Simulation summary

Calculations on CsNaCdS₂ (#119) with r²SCAN yield a hole conductivity effective mass (directional harmonic mean) of 0.937 m₀.
With optB88-vdW, we obtain for Ag₂Te₂Se (#12) a bulk elastic modulus of 51 GPa.
Calculations on TaSnS₂Se₂ (#156) with DFT-LDA (remark: doubtful: it includes the strain energy of another functional's geometry) yield a formation energy of -0.54 eV atom⁻¹.
With r2SCAN+rVV10, we obtain for TiRuIrAl (F-43m) a calculated minimum direct energy gap of 0.539 eV.